Computed values

We ran optB88-vdW//r2SCAN+rVV10 on the reaction O-H* + Hf(NMe2)4 → O-Hf(NMe2)3* + HNMe2 (Hf(NMe2)4 = tetrakis(dimethylamido)hafnium) at a full inhibitor layer of benzoic acid (bound by PhCOOH + OH* → C7H5O2* + H2O; 5.0 per nm²), less one molecule per cell, on amorphous HfO2 with 6.7 OH/nm² (1.19 nm² cell) (remark: not checked against measurements; a surface atom is drawn up, over an unknown barrier; one patch of a glass that a learned potential made; the inhibitors move aside, over an unknown barrier) and found that its energy change of reaction from isolated reactants to adsorbed products is 0.90 eV.
We ran optB88-vdW//r2SCAN+rVV10 on GaCl3 adsorbed on a full inhibitor layer of aniline (bound by aniline → C6H6N* + ½ H2; 4.5 per nm²), less one molecule per cell, on clean (100) surface of TiN (1.78 nm² cell) (remark: not checked against measurements) and found that its molecular E_ads, negative for exothermic adsorption is -1.75 eV.